Calculated properties

alpha-HGaO$_{2}$ (#62), (010) surface plane, d$_{slab}$ = 7.4 Å by GGA-PBEsol => ionization potential (IP) 6.70 eV
InAlBAs3 (P3m1), (11-20) surface, 7.9 Å film by GGA-PBE => ionization potential (IP) 5.04 eV
NaSrAs (P-62m), (10-10) surface, 20.2 Å film by PBE0@PBE => ionization potential (IP) 3.58 eV
BeZn$_{2}$S$_{3}$ (#156), (11$\bar{2}$0) surface plane, d$_{slab}$ = 7.3 Å by DFT-LDA => ionization potential (IP) 6.41 eV
ordered AlP$_{0.2}$As$_{0.8}$ (#160), (11$\bar{2}$0) surface plane, d$_{slab}$ = 8.0 Å by HSE03 => ionization potential (IP) 5.79 eV
TlSe-type TlInTe$_{2}$, (101) surface plane, d$_{slab}$ = 5.4 Å by DFT-LDA => ionization potential (IP) 5.10 eV
PbCdSSe (R3m), (11-20) surface, 8.2 Å film by HSE03 => ionization potential (IP) 5.20 eV
stishovite (SiO$_{2}$) (#136), (001) surface plane, d$_{slab}$ = 5.4 Å by PW91 => ionization potential (IP) 7.93 eV [observed: SiO2 (amorphous): ionisation energy 9.4 eV]
rhombohedral Sb, (11$\bar{2}$0) surface plane, d$_{slab}$ = 6.6 Å by revPBE+D3(BJ) => ionization potential (IP) 4.44 eV
orthorhombic Cd3SSeTe(100) surface (Imm2, no. 44), thickness t = 8.9 Å by PBEsol+D3(BJ) => ionization potential (IP) 5.50 eV
AgAlO$_{2}$ (#33), (010) surface plane, d$_{slab}$ = 6.9 Å by RPBE => ionization potential (IP) 5.69 eV
SnBi$_{2}$Te$_{4}$, freestanding sheet by r²SCAN => ionization potential (IP) 5.14 eV
β-TaNO (P21/c), (001) surface, 7.6 Å film by GGA-PBE => ionization potential (IP) 6.86 eV
beta-GaAlO$_{3}$, (100) surface plane, d$_{slab}$ = 5.8 Å by DFT-LDA => ionization potential (IP) 7.17 eV
rutile GeO$_{2}$ (#136), (001) surface plane, d$_{slab}$ = 5.8 Å by PBE0@PBE => ionization potential (IP) 9.99 eV
paratellurite (TeO$_{2}$), (001) surface plane, d$_{slab}$ = 9.3 Å by HSE => ionization potential (IP) 6.12 eV